Relaxed structures from a DFT study of the gas-phase ligand exchange AlHF2 + SiH4 → AlH2F + SiH3F

They can include metastable forms and fragments. Learned potentials proposed many of the starting structures.

The products' complex (1 Al, 2 F, 5 H and 1 Si atoms, singlet), relaxed in ωB97X-D3(BJ):
9
pbc="F F F"
Al -0.759 0.732 -1.325
F -0.229 0.683 0.595
F -0.009 -0.775 -1.489
H 0.076 1.965 -1.853
Si 0.656 -0.612 1.183
H -2.336 0.698 -1.22
H 0.838 -0.231 2.6
H 1.937 -0.641 0.461
H -0.175 -1.818 1.048
